Calculated properties

Q: What does r2SCAN give for a Si dangling bond (backed by three Si, a centre of the Pb family) near the interface of SiO$_2$ layer on Si(001) (model no. 3) (0.9 Å into the Si from interface 1, total charge 0, reaction: Si• + H2 → Si-H + H) (remark: one path at one site in one model; the released atom ends up bonded, not free; only H's modes are counted; the same calculation in HSE06 missed its lab check)?
A: The ZPE(TS) − ZPE(initial state), H isotope is -0.143 eV, the ZPE correction to E$_a$,fwd with D in place of H is -0.101 eV, the ZPVE correction to the reverse reaction barrier with H is -0.164 eV, the zero-point vibrational energy correction to the reverse activation barrier, deuterium isotope is -0.116 eV, the change in reaction energy due to zero-point energy, for hydrogen is 0.020 eV and the change in reaction energy due to zero-point energy, deuterated is 0.014 eV.